P-1 Te3SeO8 (001) covered by P-3m1 Ag2F (01-11) was studied in r²SCAN+rVV10 (remark: this method failed a lab check: work of separation), where its work of separation per unit area equals 0.46 J/m^2.
W (110) in contact with AlF3 (10−10) (rhombohedral trifluoride structure) was studied in r²SCAN+rVV10 (remark: this method failed a lab check: a work of adhesion's change between two substrates), where its interface separation energy equals 0.99 J/m^2, its work of adhesion Wad (at most 2γ_metal) equals 0.99 J/m^2 and its contact angle equals 138 deg.
Within r²SCAN+rVV10, F-43m InAs (110) covered by P42/mnm IrO2 (100) (remark: this method failed a lab check: work of separation) is found to have a work of separation per unit area of 1.73 J/m^2.
P63/mmc Cr2AlC(0001) on C2/m In2Si2O7(110) was studied in r²SCAN+rVV10 (remark: this method failed a lab check: work of separation), where its work of separation per unit area equals 2.56 J/m^2.
Within r²SCAN+rVV10, P63mc BeO (11-20) covered by P-3m1 Ge2Sb2Te5 (0001) is found to have a work of separation per unit area of 0.26 J/m^2, a minimum atom–atom distance between film and substrate of 3.26 angstrom and an interfacial dipole of -0.05 eV.
Within r²SCAN+rVV10, I-42d ZnSnP2 (100) covered by F-43m BeTe (100), coincidence cell 2 is found to have a work of separation per unit interface area of 1.84 J/m^2, a d_min across the interface of 2.18 angstrom and an interfacial dipole of 0.61 eV.
Fm-3m ZrO2 (110) covered by Pnma YAlO3 (100) was studied in r²SCAN+rVV10, where its work of separation per unit area equals 2.20 J/m^2, its minimum atom–atom distance between film and substrate equals 2.14 angstrom and its interfacial dipole equals -0.29 eV.
P21 Te2O5 (100) covered by Pm-3m ZrRu (111) was studied in r²SCAN+rVV10 (remark: this method failed a lab check: work of separation), where its work of separation per unit area equals 6.48 J/m^2.
Fm-3m TaC (100) covered by Fm-3m TiC (100) was studied in r²SCAN+rVV10, where its work of separation per unit area equals 4.51 J/m^2, its minimum atom–atom distance between film and substrate equals 2.15 angstrom and its ΔΦ (film relative to the substrate) equals 0.97 eV.
Ia-3 Ho2O3 (110) covered by Fm-3m CaF2 (110) was studied in r²SCAN+rVV10, where its work of separation per unit area equals 2.11 J/m^2, its minimum atom–atom distance between film and substrate equals 2.21 angstrom and its interfacial dipole equals -0.09 eV.
Li (110) in contact with AlN (10−10) (wurtzite structure) was studied in r²SCAN+rVV10 (remark: this method failed its lab check), where its interface separation energy equals 1.56 J/m^2, its work of adhesion Wad (at most 2γ_metal) equals 1.10 J/m^2 and its contact angle equals 0 deg.
Within r²SCAN+rVV10, Ta (110) in contact with Mo-ended MoB2 (0001) (rhombohedral MoB2 structure) (remark: this method failed its lab check) is found to have an interface separation energy of 5.39 J/m^2, a work of adhesion Wad (at most 2γ_metal) of 5.39 J/m^2 and a contact angle of 28 deg.
Within r²SCAN+rVV10, P-4m2 HgCdTe2 (001) [zincblende (100)] covered by I4/mmm In (001) (remark: this method failed a lab check: work of separation) is found to have a work of separation per unit area of 0.42 J/m^2.
Fd-3m La2Sn2O7 (100) covered by P4/nmm BiOCl (001) was studied in r²SCAN+rVV10, where its work of separation per unit area equals 0.47 J/m^2, its minimum atom–atom distance between film and substrate equals 2.38 angstrom and its interfacial dipole equals 0.63 eV.
Cmc21 Ge2ON2 (100) covered by P63/mmc AlTi4N3 (0001) was studied in r²SCAN+rVV10 (remark: this method failed a lab check: work of separation), where its work of separation per unit area equals 4.52 J/m^2.
P-3m1 Pd3P2S8(0001) on F-43m BAs(111)B was studied in r²SCAN+rVV10, where its work of separation per unit area equals 0.87 J/m^2, its minimum atom–atom distance between film and substrate equals 1.90 angstrom and its interfacial dipole equals -0.24 eV.